Calculated properties

Formula  System  Functional  Remark  Core-electron binding energy shift ΔCEBE of O 1s from the O mean in the defect-free film [eV]
reduced-density amorphous InGaZnO₄ (ρ = 4.75 g cm⁻³)  O atom (neighbours Zn at 1.85 Å (which has 3 O), Zn at 1.93 Å (4 O), In at 2.04 Å (4 O); 2.91 Å from the defect) at an O vacancy (charge 0; the missing O was bonded to 1 In and 1 Ga; nearest metals In at 1.6 Å, Ga at 1.6 Å, In at 3.2 Å, Zn at 3.6 Å and Ga at 3.8 Å)  HSE06 ΔSCF on r²SCAN geometries  not checked against measurements; a learned potential made the glass  0.45